With r2SCAN-D4//ωB97X-D3(BJ), we obtain for the gas-phase dissociative ionization e⁻ + ZnMe(dmae) → ZnMe + dmae⁺ (rearranged) + 2 e⁻ (dmae: 2-dimethylaminoethoxo) (remark: not checked against measurements) a reaction threshold energy from thermochemistry at 0 K of 9.08 eV.

With a collision-limit estimate on CCSD(T)//PBE0-D3(BJ), we obtain for the gas-phase reaction SiF4(NMe3) → SiF4 + NMe3 (remark: not checked against measurements; at the collision or kT/h limit) an upper-limit estimate of log10(k∞ / s⁻¹) at T = 200 °C of 13.0.

With RPBE//rev-vdW-DF2, we obtain for the reaction CF2* → CF* + F* on Ru(0001) an energy barrier for the surface reaction from the adsorbed initial state of 0.12 eV.

Calculations on the isolated neutral Si–I diatomic system (most stable electronic state found, E = 0 for the dissociated atoms) with scalar-relativistic r2SCAN (remark: not checked against measurements) yield an interaction energy at a separation of 0.25 Å of 7872.4 eV, an interaction energy at a separation of 0.3 Å of 5254.5 eV, an interaction energy at a separation of 0.35 Å of 3627.8 eV, an interaction energy at a separation of 0.4 Å of 2555.8 eV, an interaction energy at a separation of 0.45 Å of 1851.9 eV and an interaction energy at a separation of 0.5 Å of 1381.1 eV.

With PBEsol + Landauer transport, we obtain for the Σ5 (210) symmetric tilt grain boundary about the [001] axis in L12 Al3Sc, with Co substituting for Al (solute concentration per unit boundary area: 2.68 nm⁻²) (remark: the same calculation in r2SCAN missed its lab check on pure metals' clean boundaries; may not be converged) an impurity-induced excess boundary resistance (resistance × area) of 1 fΩ m², a specific resistance of 2.48 fΩ m², a R̄ of 58.9 % and a Landauer conductance per unit cross-sectional area of 0.2378 ×10¹⁵ S/m².

Calculations on an isolated pair of neutral K and Rh atoms (lowest electronic state found, relative to the separate atoms) with scalar-relativistic ωB97M-V (remark: not checked against measurements) yield an interaction energy at a separation of 1.2 Å of 44.28 eV, an interaction energy at a separation of 1.3 Å of 27.72 eV, an interaction energy at a separation of 1.4 Å of 16.91 eV, an interaction energy at a separation of 1.5 Å of 9.898 eV, an interaction energy at a separation of 1.6 Å of 5.454 eV and an interaction energy at a separation of 1.8 Å of 1.117 eV.

Calculations on Bi at the Σ5 symmetric tilt grain boundary on the (310) plane with [001] tilt axis in fcc Au (1 solute atom per 0.54 nm²) with r²SCAN (remark: not checked against measurements) yield an energy change on moving the solute from a substitutional site in bulk Au to its most stable site on either fracture surface of -1.69 eV.

With LAK on r2SCAN geometries, we obtain for an O atom (bonded to 2 In and 2 Ga; to 1 In and 2 Ga without the defect; 2.90 Å from the defect) at interstitial H (charge -1; as H on metal; nearest metals Ga at 1.6 Å, Zn at 2.3 Å, Zn at 2.5 Å, In at 3.1 Å and Ga at 3.1 Å) in a-InGaZnO4 cooled at a rate of 270 × 10¹² K/s (remark: such values missed their lab check; a learned potential made the glass; usually not the lowest form at this charge) a nuclear quadrupole coupling constant C_Q of ¹⁷O of 3.66 MHz.

Calculations on the reaction Si-Si + NH3 → Si-NH2 + H-Si of one molecule with one Si-Si bond in hydrogenated amorphous silicon, with 10% H (modelled as H12Si108) (at one 2.33 Å bond picked as typical, with the attacked Si bonded to 4 Si, and the leaving Si to 4 Si at angles of 98°, 99° and 102° to the bond) with transition-state theory on r2SCAN+rVV10 (remark: not checked against measurements; a learned potential made the glass; other bonds change too; may be several orders of magnitude too high; no tunnelling or back reaction) yield a log10 of the first-order rate constant in s⁻¹ at 25 °C for a molecule adjacent to the bond of -68.3.

Calculations on gaseous NiI⁺ (cation of: nickel monoiodide) with ωB97M-V//ωB97X-D3(BJ) (remark: a ground state's spin is unsure) yield a 2S+1 (ground state) of 3.

Calculations on a single Mo adatom on the Cu(100) surface whose outermost layer is one-quarter Ti with transition-state theory on r2SCAN+rVV10 (remark: not checked against measurements; the adatom is metastable, as it's lower once it enters or rearranges the surface; the added element's arrangement is assumed; the prefactor is assumed, and may be tenfold off) yield a site-to-site jump frequency per path along the easiest direction at 25 °C of 0.96 s⁻¹, a site-to-site jump frequency per path along the easiest direction at 100 °C of 450 s⁻¹, a site-to-site jump frequency per path along the easiest direction at 250 °C of 540000 s⁻¹ and a site-to-site jump frequency per path along the easiest direction at 400 °C of 3e+07 s⁻¹.

With r²SCAN, we obtain for an added Li atom in a-Ga2O3 (q = +1, cell-to-cell mean) (remark: not checked against measurements; a learned potential made the glass) a diffusion barrier for 10 Å of travel starting at the global-minimum site of 1.87 eV.